Formula, Space group, System, Theory, Result
Pt₃Ti₅, "Im3̄m, #229", -, PET-OMAD-S (machine-learned potential), formation enthalpy -0.7 eV/atom
Zn₂HgCd₃Te₆, "Cm, #8", (100) plane strained biaxially by +1%, GGA-PBEsol, mean atomic volume 32 A^3/atom